Simulation summary

the reactant complex of the gas-phase addition MoOCl4 + NH3 → Mo(NH2)(OH)Cl4, singlet by ωB97M-V//ωB97X-D3(BJ) (remark: not checked against measurements) → enthalpy change from the free reactants at 298 K -59.6 kJ/mol